Calculated properties

optB86b-vdW predicts that the (001) surface plane of vanadium tetraphosphide (space group C2/m) (19.5 Å thick layer) has an E_vac − EF of 5.38 eV.
r2SCAN+D4 gives a N-for-P substitution in ordered GaP0.25As0.25Sb0.5 (space group I-4) (1/4 substitution) a calculated max. energy gap near EF of 0.472 eV and a calculated E_LUMO − E_HOMO of 0.472 eV.